C6H12Cl2HgN4O3 [P-1]
functional: DD-r2SCANH
calculated band gap: 6.34 eV

NiAg3O6 [Cmmm]
functional: MS0
remark: doubtful: it includes the strain energy of another functional's geometry
formation energy: -0.21 eV/atom

Ge6H22N2O6P2 [P2_1/c]
functional: MACE-MPA-0+D3(BJ) (machine-learned potential)
remark: without LO-TO splitting
top zone-centre optical mode: 3621 cm^-1

Ba2AuN [Cmcm], +2% equibiaxial strain in (001)
functional: vdW-DF3-opt1
calculated band gap: 0.00 eV

Fe9Al2Zn [P-3m1]
functional: DFT (PBEsol)
net spin moment: 1.69 μB per atom

IrCo2GeSi2 [Amm2]
functional: RPA@PBEsol
remark: doubtful: it includes the strain energy of another functional's geometry
formation energy: -0.12 eV/atom

Al4BN4As [R3m], pressurized to 1 GPa
functional: r2SCAN meta-GGA
N(E) within ~0.2 eV of EF: 0.089 states/eV per atom

gadolinium(III) hydride (GdH3) [P6_3/mmc], -2% equibiaxial strain in (0001)
functional: mBEEF
net spin moment: 1.75 μB per atom

MgCrFe2B4 [Pmmm]
functional: DFT (PBEsol)
remark: without LO-TO splitting
top zone-centre optical mode: 928 cm^-1

SnPtS2Te2 [Imm2], -1% [010] uniaxial strain
functional: r2SCAN meta-GGA
N(E) within ~0.4 eV of EF: 0.172 states/eV per atom
strain energy per atom: 0.423 meV/atom
uniaxial stress (tension positive): -0.522 GPa

Fe3GaAl2 [P4/mmm]
functional: DFT-LDA
mean atomic volume: 11.2 A^3/atom

Ru7Rh2Ni [P3m1]
functional: DFT-LDA
N(E) within ~0.2 eV of EF: 0.995 states/eV per atom

Ni3AuSn2 [P6/mmm], P6/mmm configuration, 67% heteroatomic pairs
functional: HSE06 hybrid DFT
N(E) within ~0.4 eV of EF: 0.420 states/eV per atom

Cr3FeS4 [I-42m]
functional: MACE-MPA-0 (machine-learned potential)
mean atomic volume: 18.5 A^3/atom

ScPdSn [P-62m], +1% [0001] uniaxial strain
functional: v2-sregTM
calculated band gap: 0.00 eV

BeCd6Te7 [R3], using the BeHg6Te7 cell parameters
functional: DFT (PBEsol)
Voigt–Reuss–Hill shear modulus: 16.89 GPa
isotropic Young's modulus in the Voigt–Reuss–Hill (VRH) scheme: 44.54 GPa
C11: 67.09 GPa
C12: 29.48 GPa
C13: 25.73 GPa